DFT results

The band of the antisymmetric deformation of SiH3 bonded to Ge (mixed with the antisymmetric deformation of SiH3 bonded to Si; 2 modes per cell) at the reacting site after the step Si2H6(g) → SiH3* + SiH3* (at the two atoms of one dimer (bare Si and bare Ge)) on Si(001)-2×1 with adsorbed H on all spectator sites (in-plane cell area of 2.4 nm²) was studied in PBEsol (remark: not checked against measurements; the product may have lower forms; rough, from few k-points), where its total in-plane IR intensity per cell (both components added) equals 54 km/mol.